Simulation summary

compound & space group & system & theory & density of states N(E) averaged over approximately E$_{F}$ ± 0.4 eV [states/eV per atom] & spin polarisation in the vicinity of the Fermi level [%] & net μ$_{spin}$ per cell [μB] & maximum local spin moment [μB] \\
\hline
rock-salt TiN & Fm-3m & Ni substituting for Ti, 1 in 16 & DFT-PBEsol & 0.453 & -12.09 & 1.44 & 1.046 \\